Computed values

When As6Ba2O11 (P1) is calculated with DFT-r2SCAN, the bulk over shear modulus is 1.74, the longitudinal sound speed is 3.46 km/s, the transverse sound speed is 1.97 km/s, the mean sound speed is 2.19 km/s, the Debye temperature is 254 K and the minimum lattice thermal conductivity is 0.62 W/(m K).
We ran DFT-r2SCAN on Al3YZr5 (P63/mcm) (remark: metallic, and in good metals electrons carry most of the heat) and found that its bulk over shear modulus is 1.70, its longitudinal sound speed is 5.63 km/s, its transverse sound speed is 3.24 km/s, its mean sound speed is 3.59 km/s, its Debye temperature is 386 K and its minimum lattice thermal conductivity is 0.88 W/(m K).
When ZrNiRhAu (Pmmm) is calculated with DFT-r2SCAN (remark: metallic, and in good metals electrons carry most of the heat), the bulk over shear modulus is 2.20, the longitudinal sound speed is 5.09 km/s, the transverse sound speed is 2.71 km/s, the mean sound speed is 3.02 km/s, the Debye temperature is 363 K and the minimum lattice thermal conductivity is 0.95 W/(m K).
We ran DFT-r2SCAN on ordered Ba0.625Sr0.375 (Pmm2) (remark: metallic, and in good metals electrons carry most of the heat) and found that its bulk over shear modulus is 1.51, its longitudinal sound speed is 2.42 km/s, its transverse sound speed is 1.44 km/s, its mean sound speed is 1.59 km/s, its Debye temperature is 119 K and its minimum lattice thermal conductivity is 0.19 W/(m K).
We ran DFT-r2SCAN on InTa3V8 (P3m1) (remark: metallic, and in good metals electrons carry most of the heat) and found that its bulk over shear modulus is 3.21, its longitudinal sound speed is 5.18 km/s, its transverse sound speed is 2.43 km/s, its mean sound speed is 2.74 km/s, its Debye temperature is 330 K and its minimum lattice thermal conductivity is 0.91 W/(m K).
When Na6Sn2Zn (C2/m) is calculated with DFT-r2SCAN, the bulk over shear modulus is 1.66, the longitudinal sound speed is 3.33 km/s, the transverse sound speed is 1.92 km/s, the mean sound speed is 2.13 km/s, the Debye temperature is 209 K and the minimum lattice thermal conductivity is 0.43 W/(m K).
When Ti3Co2In3 (P-62m) is calculated with DFT-r2SCAN (remark: metallic, and in good metals electrons carry most of the heat), the bulk over shear modulus is 1.66, the longitudinal sound speed is 5.39 km/s, the transverse sound speed is 3.11 km/s, the mean sound speed is 3.46 km/s, the Debye temperature is 403 K and the minimum lattice thermal conductivity is 0.99 W/(m K).
We ran DFT-r2SCAN on BaGaIn2Pd2 (P4/mmm) (remark: metallic, and in good metals electrons carry most of the heat) and found that its bulk over shear modulus is 2.30, its longitudinal sound speed is 3.61 km/s, its transverse sound speed is 1.90 km/s, its mean sound speed is 2.12 km/s, its Debye temperature is 218 K and its minimum lattice thermal conductivity is 0.49 W/(m K).